First-principles data

Task: estimate the r2SCAN+rVV10 result for orthorhombic Cs$_{2}$HfTe$_{3}$ (space group Cmcm).
Answer: electron effective mass along [001] 0.17 m_0, effective electron mass in the a direction 4.5 m_0 and electron effective mass m$_{e}$* along the b direction 28 m_0

Q: What does r2SCAN+rVV10 give for trigonal Cm$_{2}$TeS$_{2}$ (space group P-3m1)?
A: The electron mass m* in the basal (ab) plane is 1.6 m_0 and the electron effective mass along [001] is 1.3 m_0.